BEEF-vdW gives the Cd_{Mn} defect in θ-MnN in #139 (1 in every 16 substituted) an electronic density of states near the Fermi level (within about 0.4 eV) of 0.393 states/eV per atom, a spin polarization ratio near the Fermi energy of 5.22 %, a M_tot per cell of 4.31 μ_B and a maximum atom-resolved spin moment of 3.381 μ_B.
r2SCAN+D3(BJ)-ATM gives the Ge_{Sn} defect (next to 4 Sn) in SiSn in #119 (Ge doping level: 20%) an electronic density of states near the Fermi level (within about 0.4 eV) of 0.036 states/eV per atom.
r2SCAN meta-GGA predicts that the neutral Si_{Ge} defect (site 4 of 4) in GeSiC in #1 (48 atoms per supercell) has an electronic density of states near the Fermi level (within about 0.4 eV) of 0.138 states/eV per atom.
r2SCAN meta-GGA gives NiPt3Co2 in #123 an electronic density of states near the Fermi level (within about 0.4 eV) of 0.914 states/eV per atom, a spin polarization ratio near the Fermi energy of -63.70 % and a maximum atom-resolved spin moment of 2.173 μ_B.
SG4 gives PbSnCd2As2Sb2 in #1 an electronic density of states near the Fermi level (within about 0.4 eV) of 0.127 states/eV per atom and an alloy formation enthalpy from the Cc parent compounds CdSnAsSb and CdPbAsSb of 0.118 meV per atom.
r2SCAN meta-GGA predicts that the neutral V_{Au} defect in AuCo2Se4 in #141 (28 atoms per supercell) has an electronic density of states near the Fermi level (within about 0.4 eV) of 0.475 states/eV per atom.
HSE06 hybrid DFT gives the neutral v_{C} defect (next to 2 Nb and 4 V) in Nb2TaV2C5 in #12 (30 atoms per supercell) an electronic density of states near the Fermi level (within about 0.4 eV) of 0.351 states/eV per atom.
HSE06 hybrid DFT gives Ru2TaTi3 in #123 an electronic density of states near the Fermi level (within about 0.4 eV) of 0.484 states/eV per atom.
rMS-RPBEl predicts that Nb4BaLi3O12 in #204 has an electronic density of states near the Fermi level (within about 0.4 eV) of 0.139 states/eV per atom.
HSE06 hybrid DFT gives a neutral Ag-on-Al antisite in La3AgAl3Ge2 in P31m (27-atom cell) an electronic density of states near the Fermi level (within about 0.4 eV) of 0.373 states/eV per atom.
DFT-LDA gives CuSnSb2 in I-42d an electronic density of states near the Fermi level (within about 0.4 eV) of 0.456 states/eV per atom.
DFT (PBEsol) predicts that the Ni_{Co} defect in CoIr2Mo in #63 (1 in every 8 substituted) has an electronic density of states near the Fermi level (within about 0.4 eV) of 0.846 states/eV per atom.
r2SCAN meta-GGA gives GaFeGe in #70 an electronic density of states near the Fermi level (within about 0.4 eV) of 0.433 states/eV per atom, a spin polarization ratio near the Fermi energy of -12.95 % and a maximum atom-resolved spin moment of 1.844 μ_B.
DFT (PBEsol) gives the neutral V_{Co} defect (next to 5 Fe and 3 Ge) in Co3Fe2Ge in #164 (36 atoms per supercell) (remark: doubtful) an electronic density of states near the Fermi level (within about 0.4 eV) of 0.848 states/eV per atom and a spin polarization ratio near the Fermi energy of -50.62 %.
r2SCAN meta-GGA predicts that the neutral Co_{i} defect in Ga3Co2 in #164 (30 atoms per supercell) has an electronic density of states near the Fermi level (within about 0.4 eV) of 0.663 states/eV per atom.
r2SCAN+SOC gives a neutral Rh vacancy in Zr2RhPt3Si4 in P-4m2 (40-atom cell) an electronic density of states near the Fermi level (within about 0.4 eV) of 0.272 states/eV per atom.
HSE06 hybrid DFT predicts that Co5NiAl6 in P2/m has an electronic density of states near the Fermi level (within about 0.4 eV) of 0.304 states/eV per atom.
r2SCAN meta-GGA predicts that CuAu3 in #221 has an electronic density of states near the Fermi level (within about 0.4 eV) of 0.260 states/eV per atom.
vdW-DF gives InB5P3As3 in Cm an electronic density of states near the Fermi level (within about 0.4 eV) of 0.112 states/eV per atom.
HSE06 hybrid DFT predicts that AgSnF6 in P-1 has an electronic density of states near the Fermi level (within about 0.4 eV) of 0.318 states/eV per atom.
HSE06 hybrid DFT predicts that the Mn_{Cu} defect in CuBaSi in #187 (1 in every 12 substituted) has an electronic density of states near the Fermi level (within about 0.4 eV) of 0.530 states/eV per atom, a spin polarization ratio near the Fermi energy of 5.89 %, a M_tot per cell of 4.881 μ_B and a maximum atom-resolved spin moment of 4.347 μ_B.
DFT (PBEsol) gives Na substituting for Ni in Ni2B in I4/mcm (1 in 16) an electronic density of states near the Fermi level (within about 0.4 eV) of 0.608 states/eV per atom.
DFT (PBEsol) gives Cu4MnZr in #216 an electronic density of states near the Fermi level (within about 0.4 eV) of 0.939 states/eV per atom, a spin polarization ratio near the Fermi energy of -51.16 %, a maximum atom-resolved spin moment of 3.497 μ_B, a MAE (positive for easy axis) of 0.000 meV per atom, a uniaxial magnetocrystalline anisotropy constant K_u (positive for easy axis) of 0.000 MJ/m³ and an orbital part of the moment on the most strongly magnetic element of 0.018 μ_B.
DFT (PBEsol) predicts that the neutral V_{Ir} defect in IrCr3Hf2 in #194 (36 atoms per supercell) has an electronic density of states near the Fermi level (within about 0.4 eV) of 0.995 states/eV per atom.